Simulation summary

DFT-r2SCAN gives Fe<sub>6</sub>Ge<sub>2</sub>Si (P-62m) a density of 7.72 g/cm³, an energy above competing phases of 53 meV/atom, a cohesive energy of 4.57 eV/atom and a states at Fermi level of 0.33 per eV per atom.
DFT-r2SCAN gives TaMo<sub>3</sub> (Fm-3m) a formation energy of -0.12 eV/atom.
DFT-r2SCAN gives ZrRhCu<sub>2</sub> (Pmmn) a volume of 14.5 Å³/atom.
HSE06+D3 gives AlSb<sub>15</sub>Br<sub>48</sub> (Cm) a formation energy of -0.65 eV/atom.
DFT-r2SCAN gives SrY15Si16 (Cmm2) a volume of 22.0 Å³/atom.
r2SCAN+rVV10 gives Gd<sub>3</sub>CuO<sub>6</sub> (P-1) a largest atomic moment of 6.85 μB, a magnetisation of 0.00 T and a lead of parallel spins over the best other order of -4 meV per magnetic atom.
r2SCAN+U predicts that Rb<sub>6</sub>Co<sub>2</sub>O<sub>7</sub> (P2<sub>1</sub>/c) has a formation energy of -1.42 eV/atom.
DFT-r2SCAN predicts that Zr<sub>5</sub>Sn<sub>3</sub>N (P6<sub>3</sub>/mcm) has a shear modulus of 75 GPa and a Young's modulus of 188 GPa.
r2SCAN, at 300 K with vibrations predicts that BaTb<sub>2</sub>MgO<sub>5</sub> (Pnma) has a volume at 300 K with vibrations by r2SCAN of 14.14 Å³ per atom.
DFT-r2SCAN gives inverse spinel Mg<sub>2</sub>SnO<sub>4</sub> (Imma) a shear modulus of 75 GPa and a Young's modulus of 192 GPa.
DFT-r2SCAN gives a (112) slab of Sc<sub>2</sub>CuSb<sub>4</sub> (P-4m2) a work function of 4.49 eV.
DFT-r2SCAN predicts that a (110) slab of NiRh<sub>2</sub> (Immm) has a surface energy of 2.03 J/m2.
DFT-r2SCAN predicts that a (10-10) slab of LuAgGe (P-62m) has a surface energy of 1.48 J/m2.
DFT-r2SCAN gives Rb<sub>4</sub>CaBr<sub>6</sub> (R-3c) a volume of 38.0 Å³/atom.
DFT-r2SCAN predicts that the (111) surface of SrMg6In2 (P4/mmm) has a surface energy of 0.74 J/m2.
DFT-r2SCAN gives La<sub>2</sub>Zn<sub>5</sub>In (Cmcm) a density of 6.88 g/cm³, an energy above competing phases of 22 meV/atom, a cohesive energy of 2.64 eV/atom and a states at Fermi level of 0.50 per eV per atom.
DFT-r2SCAN predicts that ordered Mg<sub>0.75</sub>Cd<sub>0.25</sub>S (P-4m2) has an electronic permittivity by r2SCAN of 4.13.
DFT-r2SCAN gives Pb<sub>16</sub>Zr<sub>15</sub>MoO<sub>48</sub> (P1) a density of 7.96 g/cm³, an energy above competing phases of 46 meV/atom and a cohesive energy of 6.05 eV/atom.
DFT-r2SCAN gives La<sub>3</sub>BiTe<sub>2</sub> (Cmmm) (remark: 100% if the elements aren't told apart) a share of the equilibrium shape on its main form of face of 34 %.
RPBE gives a (10-12) slab of EuIn<sub>2</sub> (P6<sub>3</sub>/mmc) an adsorption energy of N by RPBE of 0.50 eV.
the study of a defect (r2SCAN, against HSE06's band edges) gives sodium replacing mercury (Na<sub>Hg</sub>) in ordered Mg<sub>0.2</sub>Hg<sub>0.8</sub>Te (I-4m2) a defect's formation energy in mid-gap, under the growth that favours it of 0.70 eV.
DD-RSH-CAM with spin-orbit coupling predicts that Mg<sub>2</sub>HgSe<sub>3</sub> (Cmc2<sub>1</sub>) has a calculated band gap of 2.83 eV.
r2SCAN+rVV10 gives ZnSnBi<sub>2</sub> (I-42d) a calculated band gap of 0.00 eV.
r2SCAN+DMFT at 600 K with J = 1.05 eV and a fixed double counting predicts that Th<sub>6</sub>MnTl<sub>2</sub> (P-62m) (j: 1.05, double counting: fixed, kelvin: 600) has a magnetic ions' share of the states at the poorer edge of the gap by DMFT, taken as 0 if there is no gap or a wide band sets it of 0.00 %.
QSGW gives ordered AgIn<sub>0.5</sub>Al<sub>0.5</sub>Se<sub>2</sub> (I-4) a calculated band gap of 2.31 eV.
DFT-r2SCAN predicts that Mg<sub>2</sub>V<sub>2</sub>O<sub>7</sub> (C2/c) has a calculated least direct gap of 3.62 eV.
r2SCAN+rVV10 predicts that P<sub>4</sub>S<sub>6</sub> (P2<sub>1</sub>/m) has a density of 2.24 g/cm³, an energy above competing phases of 16 meV/atom and a cohesive energy of 3.45 eV/atom.
DFT-r2SCAN predicts that a (0001) slab of Hf<sub>2</sub>Al<sub>3</sub>C<sub>4</sub> (P6<sub>3</sub>/mmc) has a surface energy of 1.69 J/m2.
DFT-r2SCAN predicts that an interstitial potassium atom (K<sub>i</sub>) in ordered Cd<sub>0.8</sub>Zn<sub>0.2</sub>O (R3m) (remark: may include the filling of a band, with the framework broken) has a binding energy of one added K atom of 1.12 eV.
G0W0 from r2SCAN, with the vacuum from r2SCAN gives a (100) slab of CaGeO<sub>3</sub> (P2<sub>1</sub>/c) an electron affinity by G0W0 at the most stable face of 2.30 eV and an ionisation energy by G0W0 at the most stable face of 8.52 eV.
DFT-r2SCAN gives a (110) slab of W<sub>5</sub>Mo<sub>4</sub> (I4/mmm) an adsorption energy of F by r2SCAN of -1.444 eV.
DFT-HSE06 gives PbLa2Se4 (I-42d) a calculated least direct gap of 2.53 eV and a calculated band gap with spin-orbit coupling of 2.13 eV. Experiment gives PbLa2Se4 (I-43d) a band gap of 1.26 eV (p-type).